Calculated properties

K₂SbOF₅ [C2/m, no. 12] / r2SCAN+rVV10 / incompressibility 30 GPa
Fe₆B₅C [Amm2, no. 38] / DFT-r2SCAN / net magnetic moment μ 1.05 μB/atom
KNa₃Pt₄As₄S₈ [P1, no. 1] / r2SCAN+rVV10 / density 5.43 g/cm3 / energy above the lowest-energy combination of other phases 12 meV/atom / cohesive energy Ec 4.03 eV per atom
Ti₅Pt₂AuC₄ [P3̄m1, no. 164] / DFT-r2SCAN / enthalpy of formation -0.84 eV per atom